Within HSE06 hybrid DFT, monoclinic Ag5Hg4P8Cl5 [C2/m, monoclinic] is found to have a theoretical band gap Eg of 2.0 eV.
Within r2SCAN meta-GGA, NaGaH3 [P21/c] is found to have a shear modulus of elasticity of 6 GPa and a Young's modulus of elasticity of 16 GPa.
The (001) surface of Sr2CuO4 [I4/mmm] was studied in r2SCAN meta-GGA, where its specific surface energy equals 0.6 J m⁻².
Within r2SCAN+DMFT at 600 K, orthorhombic Ni5GeO4(BO3)2 [Pnma, orthorhombic] (double counting: following, bands: r2scan, kelvin: 600) is found to have a fraction of states at the poorer edge of the gap from a single magnetic species in dynamical mean-field theory of 0.00 %.
monoclinic Sc2V3O8 [C2/m, monoclinic] was studied in HSE06 hybrid DFT, where its theoretical Eg^dir equals 1.96 eV.
Within HSE06 hybrid DFT, orthorhombic KNOF2 [Pnma, orthorhombic] is found to have a theoretical Eg^dir of 5.15 eV.
Within r2SCAN meta-GGA, the (01-15) surface plane of rhombohedral Mg2FePtO6 [R3, rhombohedral] (remark: may be polar) is found to have a specific surface energy of 1.2 J m⁻².
Within AFQMC on cohesion (against r2SCAN+rVV10), monoclinic In2AlPS3 [Cm, monoclinic] is found to have a ΔE_coh (AFQMC − DFT) of -0.04 eV/atom.
The (110) surface plane of orthorhombic CuGaSeS [I212121, orthorhombic] was studied in r2SCAN meta-GGA, where its specific surface energy equals 0.5 J m⁻².
Within r2SCAN meta-GGA, orthorhombic BeB2C2 [Pmmn, orthorhombic] is found to have a K0 of 202 GPa.
murdochite-type Ni6MnO8 was studied in r2SCAN+U, where its crystal density equals 6.14 g/cc and its energy relative to competing phases equals 1 meV atom⁻¹.
Nd10In3Te3 [P-62m] was studied in r2SCAN meta-GGA, where its shear modulus of elasticity equals 31 GPa and its Young's modulus of elasticity equals 79 GPa.